Formula	Space group	System	Theory	Result
Ti$_3$MoAl$_8$	Imm2	-1.5% equibiaxial strain in (001)	r2SCAN	density of states within about 0.4 eV of the Fermi level 0.490 states/eV per atom; energy relative to the unstrained cell 5.714 meV/atom; mean in-plane stress, positive in tension -3.814 GPa
Hf$_2$CrN$_3$	C2/m	C2/m atomic arrangement	r2SCAN	density of states within about 0.4 eV of the Fermi level 0.430 states/eV per atom; spin polarisation near the Fermi level 14.20 %; largest spin moment on one atom 2.249 μB
Fe$_2$W	P6$_3$/mmc	-	r2SCAN	density of states within about 0.4 eV of the Fermi level 0.825 states/eV per atom; spin polarisation near the Fermi level -6.69 %; largest spin moment on one atom 2.590 μB
Ru5Rh	P-3m1	+2.4% biaxial strain in the (0001) plane, other dimensions held	PBEsol	density of states within about 0.4 eV of the Fermi level 0.998 states/eV per atom
Fe$_2$CoPd	P4mm	-	PBEsol	density of states within about 0.4 eV of the Fermi level 0.846 states/eV per atom; spin polarisation near the Fermi level -54.59 %; largest spin moment on one atom 2.899 μB
ScTaInC	P$\bar{3}$m1	ordered, space group P3m1, 0% unlike pairs	PBE	density of states within about 0.4 eV of the Fermi level 0.422 states/eV per atom; energy relative to the P-6m2 order with 33% unlike pairs 80.14 meV/atom
CaCdZn$_{10}$	P6/mmm	uniaxially strained by +3.6% along [11$\bar{2}$0]	PBE	density of states within about 0.4 eV of the Fermi level 0.353 states/eV per atom; uniaxial stress, positive in tension 0.353 GPa
Ag3AsO4	P-43n	on the lattice of Ag3PO4	SCAN	density of states within about 0.4 eV of the Fermi level 0.262 states/eV per atom
NbSn$_3$Se$_8$	P$\bar{6}$m2	-	PBE	density of states within about 0.4 eV of the Fermi level 0.499 states/eV per atom
LaFeS3	R3m	at 6 GPa	PBE	density of states within about 0.4 eV of the Fermi level 0.674 states/eV per atom; largest spin moment on one atom 2.007 μB
Zr$_2$CO	P4/mmm	-	LDA	density of states within about 0.4 eV of the Fermi level 0.341 states/eV per atom; energy relative to the R-3m order 77.82 meV/atom
In$_7$CCl$_{12}$	R$\bar{3}$	-	PBE+D3(BJ)	density of states within about 0.4 eV of the Fermi level 0.181 states/eV per atom